Computed values

Q: What does DFT (PBEsol) give for monoclinic Hf₃WPd₄Si₄ (Pm)?
A: The density of states within about 0.4 eV of the Fermi level is 0.466 states/eV per atom and the energy of mixing from WPdSi and HfPdSi in the Pnma structure is 3.553 meV/atom.

Task: estimate the r2SCAN+SOC result for trigonal Ca₂Pd₄InSn(101̄0) (P3̄m1) (11.8 Å film).
Answer: work function 3.4 eV

Q: What does vdW-DF2 give for Y2SnS (I41/amd)?
A: The density of states within about 0.4 eV of the Fermi level is 0.282 states/eV per atom.

Q: What does hybrid DFT (HSE06) give for triclinic K₂SnSe₃ (P1̄)?
A: The lattice constant a is 6.975 Å, the lattice constant b is 7.728 Å and the lattice constant c is 8.794 Å.

Task: estimate the r2SCAN+rVV10 result for cubic NiSb₂(001) (Pa3̄) (6.2 Å film).
Answer: density of states within about 0.2 eV of the Fermi level 0.287 states/eV per atom

Task: estimate the rev-vdW-DF2 result for a nanosheet of monoclinic SbNbSe₄ (C2/m) (2 layers).
Answer: work function 5.5 eV

Task: estimate the DFT (PBEsol) result for BiSb6As (R3m) (remark: doubtful).
Answer: energy of mixing from BiSb3 and Sb3As in the R-3m structure 9.795 meV/atom

Q: What does SG4 give for a Rh_Pd⁰ center in tetragonal RhPdCu₆ (P4/mmm) (32-atom cell, from the pure elements) (remark: doubtful: it includes the strain energy of another functional's geometry)?
A: The formation energy is 0.6 eV.

Task: estimate the PET-OMAD-S (machine-learned potential) result for tetragonal Sc₄HfCu₅ (P4/mmm).
Answer: volume 17 Å³/atom

Task: estimate the PBEsol+DMFT result for tetragonal Ir₈Cu(110) (I4/mmm) (11.4 Å film).
Answer: largest lasting moment of a d shell in the paramagnet 0.012 μB, largest instantaneous moment of a d shell 0.396 μB and mass enhancement of the quasiparticles 1.001

Task: estimate the DFT (PBEsol) result for a Sc_Ti center in ordered inverse spinel Zn₂TiO₄ (1 in 4) (remark: doubtful).
Answer: net spin moment of the cell 0.408 μB and largest spin moment on one atom 0.034 μB

Task: estimate the DFT (r2SCAN) result for tetragonal Pt₂NiZn(100) (I4/mmm) (5.8 Å film).
Answer: magnetic moment 0.4 μB/atom

Task: estimate the HISS result for Sn4Ge5Si7 (P3m1).
Answer: theoretical gap between filled and empty levels 0.024 eV

Q: What does DFT (PBEsol) give for trigonal BaSc₂S₃(112̄0) (P3̄m1) (9.5 Å film)?
A: The surface energy is 0.9 J/m2.

Task: estimate the DFT (PBEsol) result for OI-HfO₂(010) (15.0 Å film).
Answer: ionization potential 7.2 eV

Task: estimate the HISS result for a neutral Ni-on-Zn antisite in MgNi4Zn (F-43m) (24-atom cell).
Answer: density of states within about 0.4 eV of the Fermi level 0.568 states/eV per atom

Q: What does HSEsol give for a W_Cu center in rhombohedral β-CuCNS (1 in 8)?
A: The theoretical gap between filled and empty levels is 0.819 eV, the net spin moment of the cell is 1 μB and the largest spin moment on one atom is 0.209 μB.

Q: What does DFT (PBEsol) give for a Ru_Ta center in monoclinic Ba₂BiTaO₆ (1 in 4)?
A: The net spin moment of the cell is 3 μB and the largest spin moment on one atom is 1.659 μB.

Q: What does PBEsol+DMFT give for a Fe_Hg center in cinnabar HgTe (1 in 12)?
A: The largest lasting moment of a d shell in the paramagnet is 3.891 μB and the largest instantaneous moment of a d shell is 3.918 μB.

Task: estimate the SOGGA result for a neutral Y-on-Au antisite (next to 3 Au, 5 Ga and 2 Y) in YAu3Ga2 (P-1) (24-atom cell, from the pure elements) (remark: doubtful: it includes the strain energy of another functional's geometry).
Answer: formation energy 0.1 eV

Task: estimate the MS0 result for a V_Cr⁰ center in cubic AuInCr₄S₈ (F4̄3m) (28-atom cell).
Answer: theoretical widest gap near the Fermi level 0.228 eV and theoretical gap between filled and empty levels 0.228 eV

Task: estimate the DFT (r2SCAN) result for TiMnIrSn (F-43m).
Answer: electron effective mass 0.68 m_e

Task: estimate the PET-MAD-S 1.6 (machine-learned potential) result for As substituting for Te in Cd3ZnSe3Te (R3m) (1 in 4).
Answer: substitution energy 1.2 eV

Q: What does DFT (PBEsol) give for an Ag_Zn center (site 6 of 6) in trigonal ZnO (P3m1) (5.56% Ag) (remark: doubtful)?
A: The net spin moment of the cell is 0.339 μB and the largest spin moment on one atom is 0.085 μB.